Calculated properties

Compound & Symmetry & Functional & Calculated smallest direct gap [eV] \\
\hline
MoW2S3Se3 & Cm, monoclinic & PBE & 1.250 \\